Simulation summary

[r²SCAN] In2O3 (Ia-3) with Ta on 3.12% of the In sites (9.5×10²⁰ cm⁻³), periodic array of neutral dopants, site beside 6 O, at the undoped r2SCAN lattice, site symmetry 2 (remark: not checked against measurements; another form is close in energy, and other methods may prefer it): mean nearest-neighbour distance of tantalum = 2.020 Å, minimum nearest-neighbour distance of Ta = 1.955 Å, longest first-neighbour distance around the tantalum atom = 2.134 Å, Ta displacement from the substitutional site = 0.03 Å, mean radius R1 of the replaced atom's first coordination shell in the dopant-free host = 2.189 Å, average linear lattice strain if the cell were allowed to relax = 0.234 %
[r²SCAN] InGaZnO4 (R3m) with Ta on 6.25% of the In sites (7.7×10²⁰ cm⁻³), crystal with Ga and Zn in separate layers, periodic array of neutral dopants, at the undoped r2SCAN lattice, site symmetry 3m (remark: not checked against measurements): mean nearest-neighbour distance of tantalum = 2.020 Å, minimum nearest-neighbour distance of Ta = 1.988 Å, longest first-neighbour distance around the tantalum atom = 2.051 Å, Ta displacement from the substitutional site = 0.08 Å, mean radius R1 of the replaced atom's first coordination shell in the dopant-free host = 2.188 Å